First-principles data

Task: estimate the optB86b-vdW result for a bilayer of SnSSe (Se-Sn-S from the bottom) on SnSSe (S-Sn-Se from the bottom) in AbC BcA stacking (sites lettered from the bottom, anions in capitals) (remark: not checked against measurements).
Answer: interlayer shear mode of rigid layers 13.8 cm-1 and interlayer breathing mode of rigid layers 28.0 cm-1

Q: What does rev-vdW-DF2 give for AbbA CbbC stacking of GaSe-type In2SeTe (Te-In-In-Se from the bottom) on GaSe-type In2SeTe (Se-In-In-Te from the bottom) (sites lettered from the bottom, anions in capitals) (remark: not checked against measurements)?
A: The interlayer shear mode of rigid layers is 12.8 cm-1 and the interlayer breathing mode of rigid layers is 20.4 cm-1.